First-principles data

[PBEsol] rutile NbO₂: density = 5.941 g/cm3, mean NN distance = 2.011 angstrom, lattice parameter a = 4.918 angstrom, c-axis length = 2.887 angstrom, shortest Nb nearest-neighbor distance = 2.011 angstrom [observed: density 5.9 g/cm³ (rutile type), a = 4.84 Å (rutile)]
[PBE] Li₂Cu₂SnS₄ (space group No. 121): density = 3.548 g/cm3, mean NN distance = 2.430 angstrom, lattice parameter a = 5.884 angstrom, c-axis length = 10.49 angstrom, average distance from the Sn site to its 4 nearest neighbors = 2.465 angstrom
[PBEsol] HfNbNi₆ (space group No. 187): density = 10.67 g/cm3, mean NN distance = 2.493 angstrom, lattice parameter a = 5.131 angstrom, c-axis length = 4.255 angstrom, average distance from the Nb site to its 12 nearest neighbors = 2.591 angstrom
[r2SCAN] VTi3Si8 (space group Amm2): density = 4.192 g/cm3, mean NN distance = 2.474 angstrom, lattice parameter a = 7.114 angstrom, lattice parameter b = 3.496 angstrom, c-axis length = 13.36 angstrom, average distance from the V site to its 10 nearest neighbors = 2.617 angstrom